DFT results

## bare β-Si3N4(10-10), N atom (bonded to 2 H and C, and to Si of the surface) of intact adsorbed aniline, coverage 0.76 per nm²
r2SCAN on r2SCAN+rVV10 geometries results
remark: at best metastable, as a reacted form is lower; a bond of the surface opens
ground-state Bader charge of N: -1.42 e
final-state partial charge on N from Bader analysis, including the charge of the core hole: -1.35 e
number of electrons gained by the adsorbate on core-hole formation from Bader analysis, which overestimates the charge transfer: 0.18

## AlN(10-10), with one NH2 on each top Al and one H on each top N, surface N atom (bonded to H and Al, and to Zr of the adsorbate; accepting an H bond from N, donating an H bond to N; level with the adsorbate-free surface's top heavy atom) beside the adsorbed product of the step N-H* + ZrCp(NMe2)3 → N-Zr(C5H5)(NMe2)2* + HNMe2, coverage 1.08 per nm²
r2SCAN on r2SCAN+rVV10 geometries results
remark: the product may have lower forms
ground-state Bader charge of N: -1.76 e
final-state partial charge on N from Bader analysis, including the charge of the core hole: -1.45 e